Q: What does DFT-PBE give for orthorhombic ordered Mg0.25Cd0.75Se (space group #38) (-1.5% axial strain in the [100] direction)?
A: The d_max from Cd to its first coordination shell is 2.689 Å and the average Poisson strain is 0.509 %.